According to r2SCAN, LiBiCl4 (P21/c) has a mass density of 3.69 g cm⁻³ and a crystal binding energy relative to isolated atoms of 2.96 eV per atom.
At the r2SCAN+rVV10 level, Ba7Bi2Te4 (No. 1) shows a mass density of 5.55 g cm⁻³, a decomposition energy (negative if stable) of 99 meV per atom and a crystal binding energy relative to isolated atoms of 4.04 eV per atom.